Computed values

At the ωB97M-V/C-PCM//B3LYP-D4 level, aqueous scission of the Si-Si bond in Si(OH)₂-Si by HF together with H₃O⁺ on the edge of a 10-atom silicon cage terminated with H, a cluster model of Si (100) (1 M pre-complexed etchant, +3 explicit H2O, associative route) (remark: this method missed its lab check; a lower path may exist) shows a Gibbs energy of activation at 25 °C taken as the largest increase from the reactants or any preceding minimum of 103.0 kJ mol⁻¹ and a log10 of the reaction rate per bond in 1/s from the Eyring equation at 25 °C with the preassociated etchant complex at 1 M of -5.2.

At the LC-ωPBE-D3(BJ)/SMD//B3LYP-D4 level, the aqueous cleavage of the Si-O bond of Si(OH)3-OSiH3 (a cluster model of SiO2) by acid hydrolysis with H3O⁺ (4 further explicit waters, etchant at 1 mol/L, associative path) (remark: this method missed its lab check; probably too high, as the hydronium must stay beside the bond) shows a Gibbs energy of activation at 25 °C taken as the largest increase from the reactants or any preceding minimum of 82.1 kJ mol⁻¹ and a log10 of the Eyring rate constant per bond (s⁻¹) at 25 °C and 1 M etchant of -1.6.

According to PBE0-D3(BJ)/SMD//B3LYP-D4, Si–O bond cleavage in Si(OSiH₃)₂(OH)-OH (SiO₂ cluster model) by HF with HCl in aqueous solution (1 M pre-complexed etchant, +3 explicit H2O, associative route) (remark: this method missed its lab check) has a Gibbs energy of activation at 25 °C taken as the largest increase from the reactants or any preceding minimum of 63.9 kJ mol⁻¹ and a log10 of the reaction rate per bond in 1/s from the Eyring equation at 25 °C with the preassociated etchant complex at 1 M of 1.6.

At the PBE0-D3(BJ)/SMD//B3LYP-D4 level, the aqueous cleavage of the Si-H bond of Si(OSiH3)2(SiH3)-H (a cluster model of silicon's native oxide) by acid hydrolysis with H3O⁺ (3 additional explicit water molecules, 1 M etchant, direct pathway without adduct formation) (remark: this method missed its lab check; probably too high, as the hydronium must stay beside the bond) shows a Gibbs energy of activation at 25 °C taken as the largest increase from the reactants or any preceding minimum of 115.3 kJ mol⁻¹ and a log10 of the Eyring rate constant per bond (s⁻¹) at 25 °C and 1 M etchant of -7.4.

At the r2SCAN-D4/SMD//B3LYP-D4 level, hydrolytic cleavage of the germanium–silicon bond of the SiGe model compound GeH₂(SiH₃)-SiH₃ by H2O in an aqueous medium (alt. to lowest path found, direct mechanism with no adduct intermediate, pure H₂O, 6 additional explicit H₂O) (remark: this method missed its lab check; rough, as a constrained structure stands in for a saddle; ωB97M-V's barriers for Ge and SiGe are far above those from measured etch rates) shows a Gibbs energy of activation at 25 °C taken as the largest increase from the reactants or any preceding minimum of 189.7 kJ mol⁻¹.

According to ωB97M-V/SMD//B3LYP-D4, acid hydrolysis of the Si–Ge bond in the SiGe cluster model Si(GeH₃)₂(OH)-GeH₃ by aqueous H₃O⁺ (1 M etchant, 3 more waters treated explicitly, associative channel, distinct from the lowest-lying path found) (remark: this method missed its lab check; probably too high, as the hydronium must stay beside the bond; ωB97M-V's barriers for Ge and SiGe are far above those from measured etch rates) has a Gibbs energy of activation at 25 °C taken as the largest increase from the reactants or any preceding minimum of 145.4 kJ mol⁻¹.

According to ωB97M-V/C-PCM//B3LYP-D4, aqueous scission of the Si-Si bond in SiH₂-Si by HF together with H₃O⁺ on the edge of a 10-atom silicon cage terminated with H, a cluster model of Si (100) (3 extra explicit H2O, [preassociated etchant] = 1 M, direct route, no adduct) (remark: this method missed its lab check) has a Gibbs energy of activation at 25 °C taken as the largest increase from the reactants or any preceding minimum of 150.8 kJ mol⁻¹ and a log10 of the reaction rate per bond in 1/s from the Eyring equation at 25 °C with the preassociated etchant complex at 1 M of -13.6.

According to ωB97M-V/SMD//B3LYP-D4, the aqueous cleavage of the Si-Ge bond of SiH(OH)2-GeH3 (a cluster model of SiGe) by HF2⁻ with NH4⁺ (3 further explicit waters, etchant at 1 mol/L, its parts already together, associative path) (remark: this method missed its lab check; ωB97M-V's barriers for Ge and SiGe are far above those from measured etch rates) has a Gibbs energy of activation at 25 °C taken as the largest increase from the reactants or any preceding minimum of 52.6 kJ mol⁻¹ and a log10 of the reaction rate per bond in 1/s from the Eyring equation at 25 °C with the preassociated etchant complex at 1 M of 3.6.